According to DFT (r2SCAN), a neutral Sc antisite on the Zn site (Sc_Zn) in rhombohedral intermetallic Sc4PtZn2Ga (R-3m, #166) (32-atom supercell) has a mean outward shift of the defect site's first shell of neighbours of 0.117 Å and a largest shift of a host atom of 0.211 Å.

At the DFT (r2SCAN) level, Rh5CuAl6 (Immm) shows an energy of formation of -1.00 eV per atom.

According to DFT-PBEsol, neutral interstitial Ir (Ir_i) in hexagonal Sr3IrN3 (strontium iridium nitride) (P63/m, #176) (28-atom simulation cell, with respect to the elemental phases) has a defect formation energy of 2.00 eV.

At the hybrid DFT (HSE06) level, a neutral Se vacancy (V_Se) (next to 2 Sn and 1 Ti) in a sheet of SnTiS3Se (36-atom supercell) (remark: doubtful) shows an ionization potential of 6.25 eV.

At the DFT (r2SCAN) level, a neutral Zn interstitial in Cd5Zn3Se8 (Cm) (32-atom cell) shows a theoretical widest gap near the Fermi level of 0.347 eV and a theoretical gap between filled and empty levels of 0.347 eV.

At the HSE12 level, a Se atom occupying a S lattice site (Se_S) in NiAs-type titanium(II) sulfide (6.25% Se doping) shows a density of states within about 0.4 eV of the Fermi level of 0.317 states/eV per atom.

According to PET-MAD-S 1.6 (machine-learned potential), the (11-20) surface of YPtP (P-6m2) (10.2 Å film) has a surface energy of 1.53 J/m².

At the HSE12s level, the (110) surface of monoclinic potassium pentaselenide (K2Se5) (C2/m, #12) (t_film = 12.3 Å) shows a theoretical smallest direct gap of 2.136 eV.